DFT results

Co1 Si2 in Fm$\bar{3}$m, No. 225, (111) cleavage with Ta replacing Co atoms at the fracture plane, fluorite-type structure, 2.05 Ta per nm² or 1 per 4 primitive cells of the plane, neutral cell, cut between atomic planes 1.53 Å apart, with Si outermost on both sides / r2SCAN meta-GGA / rigid decohesion energy at an opening of 0.25 Å 0.383 J/m² / rigid decohesion energy at an opening of 0.45 Å 0.948 J/m² / rigid decohesion energy at an opening of 0.65 Å 1.515 J/m² / rigid decohesion energy at an opening of 0.9 Å 2.103 J/m² / rigid decohesion energy at an opening of 1.4 Å 2.799 J/m² / rigid decohesion energy at an opening of 2.2 Å 3.151 J/m²
TiO2 in I41/amd, cleavage on the (110) plane, anatase structure, cut between atomic planes 1.34 Å apart, with Ti and O outermost on both sides / r2SCAN meta-GGA / rigid decohesion energy at an opening of 0.15 Å 0.154 J/m² / rigid decohesion energy at an opening of 0.3 Å 0.524 J/m² / rigid decohesion energy at an opening of 0.45 Å 0.997 J/m² / rigid decohesion energy at an opening of 0.53 Å 1.265 J/m² / rigid decohesion energy at an opening of 0.6 Å 1.500 J/m² / rigid decohesion energy at an opening of 0.8 Å 2.140 J/m²